Within DD-PBE0, Cl on O's site in amorphous InGaZnO4 of low density (5.53 g/cm³) (at an O site originally bonded to Ga at 1.86 Å, Zn at 1.94 Å, In at 2.32 Å, In at 2.40 Å) (remark: a learned potential made the glass; not checked against measurements; one site in one model; a lower form of another sort isn't counted) is found to have a reaction energy of filling the O vacancy (negative if favourable) (from ½Cl2, charge 0 when empty and +1 when filled, Fermi level at the conduction band minimum) of -1.11 eV and a reaction energy of filling the O vacancy (negative if favourable) (from ½Cl2, charge +2 when empty and +1 when filled, Fermi level at the conduction band minimum) of -2.17 eV.